r2SCAN+rVV10 on rescaled r2SCAN geometries predicts that Cl trapped at a vacancy in hafnium (P63/mmc) (Cl adjacent to 5 Hf, relative to the vacancy-free host and Cl2 gas) (remark: not checked against measurements) has a solution energy E_sol excluding zero-point energy of 0.56 eV and an energy of solution corrected for zero-point vibrations using r2SCAN frequencies of 0.59 eV. PBEsol on r2SCAN geometries predicts that an osmium interstitial defect (Os_i) in titanium disilicide (Fddd) (remark: not checked against measurements) has a heat of solution of Os from bulk osmium of 3.10 eV. r²SCAN gives osmium incorporated on the nickel sublattice (Os_Ni) in dinickel silicide (Pnma) (most stable of the symmetry-inequivalent sites) (remark: not checked against measurements) a solution energy of Os relative to bulk Os and bulk Ni of 0.70 eV. RPBE on r2SCAN geometries gives Cd on Pt's site in PtAl2 (Fm-3m) (remark: not checked against measurements) a solution energy of Cd relative to bulk Cd and bulk Pt of 3.23 eV. PBEsol on r2SCAN geometries gives gold incorporated on the tantalum sublattice (Au_Ta) in tantalum mononitride (P-62m) (lowest of the nonequivalent sites, elemental-reference or zero-vacancy-energy bounds for the rich limits, equilibrium with other compounds disregarded) (remark: not checked against measurements; may not be converged with the cell's size) a solution energy of Au under Ta-rich conditions, relative to bulk Au of 4.95 eV and a solution energy of Au under N-rich conditions, relative to bulk Au of 2.26 eV. optB86b-vdW on r2SCAN geometries predicts that gallium incorporated on the silicon sublattice (Ga_Si) in trinickel silicide (Pm-3m) (chemical-potential range limited by precipitation of the pure elements or by vacancies forming spontaneously, without other compounds as competing phases) (remark: not checked against measurements) has a solution energy of Ga under Ni-rich conditions, relative to bulk Ga of -1.23 eV and a solution energy of Ga under Si-rich conditions, relative to bulk Ga of 0.58 eV. RPBE on r2SCAN geometries predicts that platinum incorporated on the carbon sublattice (Pt_C) in AlCTi2 (P63/mmc) (remark: not checked against measurements) has a Pt impurity formation energy, referenced to bulk Pt and diamond of 5.00 eV. optB86b-vdW on r2SCAN geometries gives a chromium interstitial defect (Cr_i) in tantalum metal (P42/mnm) (remark: not checked against measurements) a heat of solution of Cr from bulk chromium of 2.34 eV. RPBE on r2SCAN geometries gives osmium incorporated on the aluminum sublattice (Os_Al) in AlMo3 (Pm-3n) (remark: not checked against measurements) a solution energy of Os relative to bulk Os and bulk Al of 1.46 eV. RPBE on rescaled r2SCAN geometries gives F trapped at a vacancy of N in divanadium nitride (P-31m) (energetically preferred N site, F adjacent to 6 V, includes forming the vacancy, F2 gas as the fluorine source, removed atom going to pure nitrogen) (remark: not checked against measurements) a solution energy E_sol excluding zero-point energy of 1.85 eV and an energy of solution corrected for zero-point vibrations using r2SCAN frequencies of 1.88 eV. r²SCAN gives interstitial Sn in Ta2C (P-3m1) (remark: not checked against measurements) a heat of solution of Sn from bulk tin of 9.09 eV. HSE06 on r2SCAN geometries predicts that an extra Co atom in amorphous Zr2Al2O7 (charge 0, mean over cells' lowest sites) (remark: not checked against measurements; a learned potential made the glass; charge or spin leaves the guest in some cells) has an insertion energy relative to an isolated Co atom of -1.25 eV. PBEsol on r2SCAN geometries gives bismuth incorporated on the nitrogen sublattice (Bi_N) in N3Nb4 (I4/mmm) (most stable of the symmetry-inequivalent sites) (remark: not checked against measurements) a Bi impurity formation energy, referenced to bulk Bi and N2 of 11.17 eV. optB86b-vdW on r2SCAN geometries predicts that Rh on Nb's site in NbC (Fm-3m) (remark: not checked against measurements) has a solution energy of Rh relative to bulk Rh and bulk Nb of 3.63 eV. PBE0-D3(BJ) on r2SCAN+rVV10 geometries predicts that one H2O molecule in amorphous phase of Nb2O5 (lowest-energy site in one cell, centered 2.34 Å from the nearest atom of the pristine glass, shortest contact H–O 1.72 Å) (remark: not checked against measurements; a learned potential made the glass; for the intact gas, which may also react with the glass) has an E(host + dissolved gas) − E(host) − E(free gas) of -1.25 eV. RPBE on r2SCAN geometries gives a rhenium interstitial defect (Re_i) in N2TaTi (I41/amd) (ordered alloy) (remark: not checked against measurements) a heat of solution of Re from bulk rhenium of 8.64 eV. r²SCAN gives gold incorporated on the molybdenum sublattice (Au_Mo) in molybdenum monocarbide (P-6m2) (chemical-potential range limited by precipitation of the pure elements or by vacancies forming spontaneously, without other compounds as competing phases) (remark: not checked against measurements) a solution energy of Au under Mo-rich conditions, relative to bulk Au of 5.03 eV and a solution energy of Au under C-rich conditions, relative to bulk Au of 4.60 eV. RPBE on r2SCAN geometries predicts that Fe on Pd's site in Pd2Si (P-62m) (the lowest of the inequivalent sites, rich limits set by the pure elements or spontaneous vacancies, ignoring other compounds) (remark: not checked against measurements) has a solution energy of Fe under Pd-rich conditions, relative to bulk Fe of 1.21 eV and a solution energy of Fe under Si-rich conditions, relative to bulk Fe of 0.22 eV. r²SCAN predicts that hafnium incorporated on the iridium sublattice (Hf_Ir) in iridium dioxide (P42/mnm) (remark: not checked against measurements) has a solution energy of Hf relative to bulk Hf and bulk Ir of -7.37 eV. RPBE on r2SCAN geometries predicts that cadmium incorporated on the molybdenum sublattice (Cd_Mo) in molybdenum phosphide (P-6m2) (chemical-potential range limited by precipitation of the pure elements or by vacancies forming spontaneously, without other compounds as competing phases) (remark: not checked against measurements) has a solution energy of Cd under Mo-rich conditions, relative to bulk Cd of 3.69 eV and a solution energy of Cd under P-rich conditions, relative to bulk Cd of 2.43 eV. RPBE on r2SCAN geometries predicts that tungsten incorporated on the nickel sublattice (W_Ni) in Al3Ni2 (P-3m1) (chemical-potential range limited by precipitation of the pure elements or by vacancies forming spontaneously, without other compounds as competing phases) (remark: not checked against measurements) has a solution energy of W under Ni-rich conditions, relative to bulk W of 3.51 eV and a solution energy of W under Al-rich conditions, relative to bulk W of 2.02 eV. RPBE on rescaled r2SCAN geometries predicts that interstitial F in VSi2 (P6222) (most stable site, F next to 1 Si and 2 V, F taken from F2 gas) (remark: not checked against measurements) has a solution energy E_sol excluding zero-point energy of 1.75 eV and an energy of solution corrected for zero-point vibrations using r2SCAN frequencies of 1.80 eV. PBEsol on r2SCAN geometries predicts that an Pt atom inserted into amorphous Al2O3 (q = 0, average of the lowest-energy sites of the cells) (remark: not checked against measurements; a learned potential made the glass) has an incorporation energy with respect to bulk Pt of 2.61 eV and an insertion energy relative to an isolated Pt atom of -3.80 eV. RPBE on r2SCAN geometries predicts that a substitutional scandium atom (Sc_Nb) in niobium metal (Im-3m) (remark: not checked against measurements) has a heat of solution of Sc from bulk scandium of 0.61 eV.